DFT results

| crystal | case | method | remark | log10 of the net rate per site in s⁻¹, ignoring competing reactions (150 °C) | log10 of the net rate per site in s⁻¹, ignoring competing reactions (250 °C) | log10 of the net rate per site in s⁻¹, ignoring competing reactions (350 °C) |
|---|---|---|---|---|---|---|
| amorphous SiO2 with 4.1 OH per 100 Å² of surface | reaction [C2H2O2]H* + RuO4 → [C2H2O2]ORuO2(OH)* at a full inhibitor layer of acetic acid (bound by AcOH + OH* → C2H3O2* + H2O; 3.4 per nm²), at a gas pressure of 10 Pa, in a 1.45 nm² simulation cell | transition-state theory on optB88-vdW//r2SCAN+rVV10 | not checked against measurements; one patch of a glass that a learned potential made; the slab has a lower form; with estimated vibrations | -9.4 | -7.6 | -6.5 |